{"compound": "rock-salt SrS", "space_group": "Fm-3m", "system": "(110) surface, 12.8 Å film", "method": "LDA", "electron affinity (EA) [eV]": 1.91}
{"compound": "trigonal GaAlN2", "space_group": "P3m1, trigonal", "system": "(11-20) facet, thickness t = 7.9 Å", "method": "LDA", "electron affinity (EA) [eV]": 3.84}
{"compound": "CdZnS2", "space_group": "R3m", "system": "(11-20) surface, 8.0 Å film", "method": "HSE06@PBE", "electron affinity (EA) [eV]": 3.86}
{"compound": "orthorhombic TiVO4", "space_group": "Cmmm, orthorhombic", "system": "(0 1 0) facet, thickness t = 6.6 Å", "method": "vdW-DF2", "electron affinity (EA) [eV]": 5.57}